Calculated properties

RPBE gives the (010) surface of TiNbGe2 [Cmmm] (7.0 Å film) an electronic density of states near the Fermi level (within about 0.2 eV) of 0.745 states/eV per atom.
DFT (PBEsol) gives face-centered cubic nickel(111) surface (6.0 Å thick layer) an electronic density of states near the Fermi level (within about 0.2 eV) of 1.867 states/eV per atom, a DOS spin polarization near EF of -82.92 % and a largest local spin magnetic moment μ_spin of 0.725 μ_B.
DFT (r2SCAN) predicts that indium [Fm-3m] has an electronic density of states near the Fermi level (within about 0.2 eV) of 0.437 states/eV per atom and a mean carrier speed at the Fermi energy of 14.89 10⁵ m/s.
AM05 gives TiVSi4(110) surface [F222] (6.0 Å thick layer) an electronic density of states near the Fermi level (within about 0.2 eV) of 0.820 states/eV per atom.
DFT (PBE) predicts that HfTi5N6(100) surface [C2/m] (13.5 Å thick layer) has an electronic density of states near the Fermi level (within about 0.2 eV) of 0.388 states/eV per atom.
DFT (LDA) gives Be3Cu(001) surface [C2/m] (6.4 Å thick layer) an electronic density of states near the Fermi level (within about 0.2 eV) of 0.147 states/eV per atom.
DFT (PBE) gives SnGe [R-3m] (remark: doubtful) an electronic density of states near the Fermi level (within about 0.2 eV) of 0.065 states/eV per atom.
DFT (PBEsol) predicts that Ba2CuO3 [Immm] has an electronic density of states near the Fermi level (within about 0.2 eV) of 0.115 states/eV per atom.
DFT (PBE) gives CoPt2Ni(110) surface [Pmmm] (4.3 Å thick layer) an electronic density of states near the Fermi level (within about 0.2 eV) of 1.530 states/eV per atom, a DOS spin polarization near EF of -52.85 % and a largest local spin magnetic moment μ_spin of 1.991 μ_B.
WC gives TaCu(11-20) surface [R-3m] (8.4 Å thick layer) an electronic density of states near the Fermi level (within about 0.2 eV) of 0.894 states/eV per atom.
RPBE gives a (110) thin film of LiRuGa2 (thickness ≈ 11 Å, Si substituted for the outermost Ga) an electronic density of states near the Fermi level (within about 0.2 eV) of 0.447 states/eV per atom.
PW91 gives Co2Cu(100) surface [I4/mmm] (5.1 Å thick layer) an electronic density of states near the Fermi level (within about 0.2 eV) of 0.903 states/eV per atom, a DOS spin polarization near EF of -63.54 % and a largest local spin magnetic moment μ_spin of 1.828 μ_B.
DFT (r2SCAN) predicts that the (101) surface of ε-TiH2 [I4/mmm] (12.7 Å film) has an electronic density of states near the Fermi level (within about 0.2 eV) of 0.461 states/eV per atom.
DFT (PBE) predicts that AuCu2Sn(100) surface [Ama2] (4.4 Å thick layer) has an electronic density of states near the Fermi level (within about 0.2 eV) of 0.450 states/eV per atom.
DFT (PBE) predicts that WRuO4(010) surface [Cmmm] (6.8 Å thick layer) has an electronic density of states near the Fermi level (within about 0.2 eV) of 0.522 states/eV per atom.
DFT (r2SCAN) gives TiRuNiAl(110) surface [P4mm] (4.3 Å thick layer) an electronic density of states near the Fermi level (within about 0.2 eV) of 0.708 states/eV per atom.
DFT (PBE) gives yttrium monochloride [R-3m] an electronic density of states near the Fermi level (within about 0.2 eV) of 1.605 states/eV per atom and a mean carrier speed at the Fermi energy of 0.872 10⁵ m/s.
DFT (PBEsol) gives OsRhAl2(110) surface [Fm-3m] (8.4 Å thick layer) an electronic density of states near the Fermi level (within about 0.2 eV) of 0.591 states/eV per atom.
LDA (VWN) gives cobalt(111) surface [Fm-3m] (16.0 Å thick layer) an electronic density of states near the Fermi level (within about 0.2 eV) of 1.059 states/eV per atom, a DOS spin polarization near EF of -68.06 % and a largest local spin magnetic moment μ_spin of 1.703 μ_B.
LDA (VWN) gives the (100) surface of Pt2GeSi [Pmma] (9.9 Å film) an electronic density of states near the Fermi level (within about 0.2 eV) of 0.193 states/eV per atom.
DFT (PBE) predicts that CoNiCu [I4mm] has an electronic density of states near the Fermi level (within about 0.2 eV) of 0.884 states/eV per atom, a mean carrier speed at the Fermi energy of 3.218 10⁵ m/s, a DOS spin polarization near EF of -64.53 % and a largest local spin magnetic moment μ_spin of 1.644 μ_B.
DFT (PBEsol) gives CdZnNF(11-20) surface [P3m1] (10.2 Å thick layer) an electronic density of states near the Fermi level (within about 0.2 eV) of 0.159 states/eV per atom.
DFT (r2SCAN) predicts that V3B4(100) surface [Immm] (7.4 Å thick layer) has an electronic density of states near the Fermi level (within about 0.2 eV) of 0.391 states/eV per atom.
DFT (r2SCAN) gives SrLaCuO4(100) surface [I4mm] (5.7 Å thick layer) (remark: doubtful) an electronic density of states near the Fermi level (within about 0.2 eV) of 0.215 states/eV per atom.